Formula	System	Functional	Remark	Result
a single Ru adatom on Cu(100) under 3% of biaxial tension	-	r²SCAN+rVV10	-	distance to the nearest Cu atom (at the easiest hop's saddle) 2.34 Å; height above the clean surface's outermost atom (at the easiest hop's saddle) 1.68 Å; Bader charge (at the easiest hop's saddle) 0.06 e; magnitude of its Hirshfeld spin moment (at the easiest hop's saddle) 2.58 μB
H interstitial close to the Si(001)/Si3N4 interface	1.6 Å into the Si from interface 2, bonded to 2 Si at charge +1, bonded to 1 Si at charge -1	HSE06 hybrid DFT	one site in one model	net spin moment (charge state +1) 0.00 μB; length of the H atom's shortest bond, to Si (charge state +1) 1.562 Å; intrinsic atomic orbital (IAO) charge of the H atom (charge state +1) -0.12 e